DFT results

Calculations on an unsupported 6-cation-layer ZrO₂ (-111) slab cleaved from the monoclinic P21/c phase (1 Zr replaced by Mg in the middle of the film, with 1 O vacancy, per 44 Å² cell, no adsorbates) with LDA on r2SCAN+rVV10 geometries (remark: not checked against measurements) yield an E_sol(Mg), rock-salt MgO consumed, monoclinic ZrO₂ released of 2.080 eV per Mg and an absolute change in vacuum-level offset upon doping of 0.13 eV.
With LDA on r2SCAN+rVV10 geometries, we obtain for a substrate-free Hf₀.₅Zr₀.₅O₂ film with a thickness of 6 cation layers, cut parallel to the (100) plane of the polar Pca21 crystal (polar c axis, alternate Hf and Zr layers, 1 × 2 in-plane cell, bare surfaces, 1 Mg-for-Hf substitution and 1 O vacancy per 51 Å² cell, dopants in the next-to-outermost cation plane at the face that had the lower vacuum level before doping) (remark: not checked against measurements) an E_sol(Mg), rock-salt MgO consumed, monoclinic HfO₂ released of 0.708 eV per Mg and a doping-induced change in the vacuum-level step (face with the higher undoped vacuum level minus face with the lower) of -0.21 eV.